Computed values

ScPd2Al4 in Pnma by r²SCAN → Vzz at the Sc nucleus 2.11 ×10²¹ V/m², EFG asymmetry parameter η at the Sc site 0.34, Sc quadrupolar coupling constant CQ (absolute value) 11.2 MHz, highest NQR transition frequency for Sc 2.37 MHz
rhombohedral TlPuBr6 in R-3, #148 by r²SCAN+rVV10 → Br 4p PDOS per atom integrated over occupied states 5.1, occupied Br 4p band center relative to the valence band maximum -1.31 eV